First-principles data

| Compound | Symmetry | System | Functional | Remark | Binding energy Eb (La_Zr^0 + Mg_Zr^+1 ⇌ (La_Zr-Mg_Zr)^+1, positive means attraction) [eV] |
|---|---|---|---|---|---|
| monoclinic ZrO2 | P21/c | La on Zr's site next to Mg on Zr's site | HSE | the host may rearrange around La_Zr–Mg_Zr(+1); a lower state of La_Zr–Mg_Zr(+1) may be missing; the host may rearrange around Mg_Zr(+1) | 1.10 |